Simulation summary

| Compound | Space group | System | Functional | Remark | Result |
|---|---|---|---|---|---|
| CoLuOP | P4/nmm, No. 129 | -0.75% biaxial strain in the (001) plane | DFT-r2SCAN | - | mean atomic volume 13.7 Å3/atom |
| Al3MoRh2 | P4/mmm, No. 123 | - | SCAN | - | average DOS within approximately ±0.2 eV of the Fermi level 0.639 states/eV per atom |
| Mn4Ru2AlGa5 | I4mm | - | DFT-PBEsol | not the ground state; doubtful: it relaxed to a cell whose proportions differ from the given one's by over 8% | average DOS within approximately ±0.4 eV of the Fermi level 0.735 states/eV per atom; electron spin polarization in an energy window around EF -45.56 %; isotropic shear modulus μ (Hill approximation) 64.35 GPa; E_VRH 171.5 GPa; maximum zone-centre vibrational frequency of the computational cell 323.7 cm⁻¹; max. atomic spin moment ms 2.113 μ_B |
| C2CuN3 | Cmcm, No. 63 | +2% biaxial strain in the (010) plane | SevenNet-l3i5+D3(BJ) (machine-learned potential) | doubtful: it relaxed to a cell whose proportions differ from the given one's by over 8% | strain energy 1.414 meV per atom; mean in-plane stress σ∥ (positive = tensile) 1.024 GPa |
| YCd2SbO6 | R3 | on the lattice of YCd2BiO6 | DFT-HSE06 | - | nearest-neighbor distance averaged over all atoms 2.088 Å; mean bond length between the Sb site and its 6 nearest neighbours 2.016 Å |
| AsSbSeTe2 | C2/m | - | HSE06+D3(BJ) | - | mean atomic volume 26.6 Å3/atom |
| ordered Rh3As1.5P0.5 | Fmm2, No. 42 | - | PET-MAD-S 1.6 (machine-learned potential) | - | mean atomic volume 15.1 Å3/atom |
| AgPtZn2 | Fm-3m, No. 225 | - | HISS | - | lowest zone-center optical phonon frequency (negative if imaginary) 103.5 cm⁻¹ |
| BaCd2AuZn | I4mm | - | DFT-r2SCAN | - | D_calc 8.229 g cm⁻³; nearest-neighbor distance averaged over all atoms 2.859 Å; unit cell dimension a 4.582 Å; unit cell dimension c 12.01 Å; mean bond length between the Cd site and its 8 nearest neighbours 3.043 Å |
| Na2ThBr3Cl3 | P31m | - | PET-OMat-S+D3(BJ) (machine-learned potential) | - | isotropic shear modulus μ (Hill approximation) 6.30 GPa; E_VRH 16.12 GPa; maximum zone-centre vibrational frequency of the computational cell 262.9 cm⁻¹; energy relative to the composition-weighted average of Na2ThBr6 and Na2ThCl6 in their P-31m forms 0.339 meV per atom; ν_VRH 0.279 |
| As2Pd | C2/c, No. 15 | - | DFT (LDA) | - | calculated bandgap 0.29 eV |
| Fe4NiPt | Cmmm, No. 65 | - | PBEsol+DMFT | - | largest lasting magnetic moment of any d shell in the paramagnetic regime 1.920 μ_B; maximum short-time (τ = 0) d-shell moment 2.454 μ_B; quasiparticle mass enhancement factor m*/mb 4.151 |
| SnGe6Si | I-4 | - | DFT-r2SCAN | - | lowest zone-center optical phonon frequency (negative if imaginary) 77.86 cm⁻¹ |
| InLiSSe | I212121, No. 24 | - | DFT-r2SCAN | - | harmonic mean of the directional hole effective masses 0.545 m₀; isotropic shear modulus μ (Hill approximation) 16.59 GPa; E_VRH 43.34 GPa; ν_VRH 0.306; polycrystalline longitudinal sound velocity 3.880 km s⁻¹ |
| BeS2Se2Zn3 | Cmm2, No. 35 | +1% biaxial strain in the (001) plane, other dimensions held | DFT-r2SCAN | - | lowest zone-center optical phonon frequency (negative if imaginary) 84.29 cm⁻¹; mean clamped-ion dielectric constant 5.740; polarization-averaged long-wavelength refractive index 2.396 |
| Si5C4Ge | I-4m2 | - | r2SCAN+rVV10 | doubtful: it includes the strain energy of another functional's geometry | formation energy from the elements -0.05 eV/atom |